LiTi2O4 in I41/amd; GFN1-xTB (tight binding); density of states within about 0.4 eV of the Fermi energy: 0.582 states/eV per atom
C$_{5}$W$_{6}$ in C2/m; r²SCAN; density of states within about 0.4 eV of the Fermi energy: 0.322 states/eV per atom
FeNiAs4 in R-3m; GGA-PBEsol; density of states within about 0.4 eV of the Fermi energy: 0.579 states/eV per atom
HfNbC2 in P4/mmm; PW91; density of states within about 0.4 eV of the Fermi energy: 0.277 states/eV per atom
NbO$_{4}$V in P$\bar{4}$2$_{1}$m; GGA-PBEsol; density of states within about 0.4 eV of the Fermi energy: 0.380 states/eV per atom; spin polarisation of the electronic states near the Fermi level: 74.91 %; maximum spin magnetic moment on a single atom: 1.613 Bohr magnetons
TiOBr, Pt substituting for Ti in a sheet, 25% Pt; GGA-PBEsol (remark: doubtful: the average over energy may be far from the value at the Fermi level itself, and can even change the other way); density of states within about 0.4 eV of the Fermi energy: 0.178 states/eV per atom
C$_{4}$NbTa$_{2}$V in Pmm2, neutral vacancy on the vanadium sublattice, periodic cell with 32 atoms; GGA-PBEsol; density of states within about 0.4 eV of the Fermi energy: 0.367 states/eV per atom
ordered W$_{0.75}$Mo$_{0.25}$Si$_{2}$ in Pmmm, Ge on the Si site (next to 1 Mo, 5 Si and 4 W), sublattice concentration 1/16; LDA; density of states within about 0.4 eV of the Fermi energy: 0.148 states/eV per atom
A15 GeMo$_{3}$, Ga on the Ge site, with 25% gallium; GGA-PBEsol; density of states within about 0.4 eV of the Fermi energy: 0.496 states/eV per atom
AgSe$_{3}$ in Im$\bar{3}$m; revPBE+D3(BJ) (remark: doubtful); density of states within about 0.4 eV of the Fermi energy: 0.491 states/eV per atom
CNTi$_{4}$ in Cmmm; LDA; density of states within about 0.4 eV of the Fermi energy: 0.582 states/eV per atom
GeHf$_{2}$SiV$_{2}$ in P4mm, neutral vacancy on the Hf sublattice (13-fold site), periodic cell with 24 atoms; LDA; density of states within about 0.4 eV of the Fermi energy: 0.638 states/eV per atom
fluorite-type cobalt disilicide in Fm$\bar{3}$m, Pt on the Co site, sublattice concentration 1/8; r²SCAN; density of states within about 0.4 eV of the Fermi energy: 0.285 states/eV per atom
CGe$_{11}$Si$_{4}$ in Pm; GGA-PBEsol; density of states within about 0.4 eV of the Fermi energy: 0.087 states/eV per atom
ordered Hf$_{0.2}$Ti$_{0.8}$N in R$\bar{3}$m, O on the N site (site 2 of 3), sublattice concentration 1/20; r²SCAN+D3(BJ); density of states within about 0.4 eV of the Fermi energy: 0.380 states/eV per atom
Si$_{6}$TaW$_{2}$ in C2/m, neutral vacancy on the Si sublattice (next to 5 Si, 3 Ta and 2 W), periodic cell with 27 atoms; rev-vdW-DF2; density of states within about 0.4 eV of the Fermi energy: 0.336 states/eV per atom
delta-molybdenum mononitride in P6$_{3}$mc, O on the N site (site 2 of 2), sublattice concentration 1/16; r²SCAN; density of states within about 0.4 eV of the Fermi energy: 0.349 states/eV per atom
CN$_{7}$Nb$_{8}$ in P$\bar{3}$m1; AM05; density of states within about 0.4 eV of the Fermi energy: 0.274 states/eV per atom
Ge$_{3}$SiSn$_{2}$ in P3m1, Ga on the Sn site (next to 3 Ge and 1 Si), sublattice concentration 1/8; LDA; density of states within about 0.4 eV of the Fermi energy: 0.139 states/eV per atom
HfN$_{4}$TiZr$_{2}$ in Cmmm; WC; density of states within about 0.4 eV of the Fermi energy: 0.372 states/eV per atom
AsNb$_{2}$P$_{3}$Ta$_{2}$ in Pmm2, Si on the P site (next to 6 Nb), with 16.7% silicon; LAK (remark: doubtful); density of states within about 0.4 eV of the Fermi energy: 0.286 states/eV per atom
W2NbCrN4 in P3m1, S substituting for N (site 6 of 8), 4.17% S; r²SCAN+rVV10; density of states within about 0.4 eV of the Fermi energy: 0.446 states/eV per atom
Ag3Au3Sn2 in P-6m2, Bi substituting for Sn (site 2 of 2), 1 in 6; r²SCAN; density of states within about 0.4 eV of the Fermi energy: 0.264 states/eV per atom
N$_{3}$TiZr$_{2}$ in P2/m, Nb on the Zr site (site 2 of 3), with 25% niobium; rSCAN; density of states within about 0.4 eV of the Fermi energy: 0.393 states/eV per atom